Simulation summary

Q: What does ωB97X-D3(BJ) give for gaseous CoI(CO)3⁺ (doublet, cation of: tricarbonyliodocobalt) (remark: a ground state's spin is unsure)?
A: The ρ_spin per CO ligand (Hirshfeld) is -0.01.